Simulation summary

monoclinic ordered CdSiAs$_{1.5}$P$_{0.5}$ (C2, #5) by DFT-r2SCAN => crystal density 4.80 g cm⁻³, ΔE vs. competing phases 3 meV/atom, cohesion energy 3.15 eV atom⁻¹
InAlS3 (P61) by r²SCAN+rVV10 => crystal density 3.41 g cm⁻³, ΔE vs. competing phases 4 meV/atom, cohesion energy 4.13 eV atom⁻¹